Within HSE06 hybrid DFT, TiAuGa (F-43m, no. 216) is found to have an ion-clamped dielectric constant of 20.5, an optical index n of 4.53, a double refraction of 0.000, a sub-gap reflectivity R of 0.407 and an electronic polarizability of 11.4 Å³ per formula unit.
Y$_2$ZnO$_4$ (C2/m, no. 12) was studied in r2SCAN meta-GGA, where its linear strain along a (%) per 1% increase in volume equals 0.29, its percent change in lattice parameter b per 1% change in volume equals 0.40 and its percent change in lattice parameter c per 1% change in volume equals 0.13.
Within r2SCAN meta-GGA, digallium pentatelluride (Ga$_2$Te$_5$) (I4/m, no. 87) is found to have a Fröhlich polaron binding energy E$_p$ (hole) of 12 meV and an electron Fröhlich polaron binding energy of 7 meV.
Within r²SCAN+rVV10, Rb$_3$InS$_3$ (C2/m, no. 12) (T/K = 300) is found to have a percentage ratio of third-order to harmonic forces under classical thermal sampling of 23, a % of heat-carrying phonon scattering from 4ph processes of 13 and a Wigner coherence term as a percentage of total κ$_L$ of 22.